{"compound": "LuCoC2", "space_group": "Amm2", "method": "PBEsol, quasi-harmonic to first order", "orientationally averaged linear TEC α at room temperature (GGA-PBEsol) [ppm/°C]": 7.2, "average αL (PBEsol, 300–1000 K) [ppm/°C]": 8.5, "mode-averaged Grüneisen parameter at room temperature calculated with the PBEsol functional": 1.35, "PBEsol thermal pressure coefficient at room temperature [MPa/K]": 3.76}
{"compound": "LaIrSi3", "space_group": "I4mm", "method": "PBEsol, quasi-harmonic to first order", "orientationally averaged linear TEC α at room temperature (GGA-PBEsol) [ppm/°C]": 8.1, "average αL (PBEsol, 300–1000 K) [ppm/°C]": 8.8, "mode-averaged Grüneisen parameter at room temperature calculated with the PBEsol functional": 1.51}